Simulation summary

Compound; Symmetry; Functional; Calculated bandgap energy [eV]
LaNi2Ge; Cmcm; HSEsol; 0.00